Calculated properties

According to r²SCAN, a Co-on-Cu substitution (Co_Cu) in Cu6GaO8 [I4/mmm] (substituted fraction x = 1/12) (remark: doubtful: the cells may be in different spin or electronic states, so their differences needn't come from the stated change) has a near-Fermi-level density of states (DOS, window half-width ≈ 0.4 eV) of 0.200 states/eV per atom.
According to PBEsol, a neutral vacant Pt site (Vac_Pt) in TaPt2 [Immm] (27-atom supercell) has a near-Fermi-level density of states (DOS, window half-width ≈ 0.4 eV) of 0.538 states/eV per atom.
At the r²SCAN level, Y2Ta2C3 [P-1] shows a near-Fermi-level density of states (DOS, window half-width ≈ 0.4 eV) of 0.386 states/eV per atom.
According to r²SCAN, TiCoIr [Imma] has a near-Fermi-level density of states (DOS, window half-width ≈ 0.4 eV) of 1.304 states/eV per atom.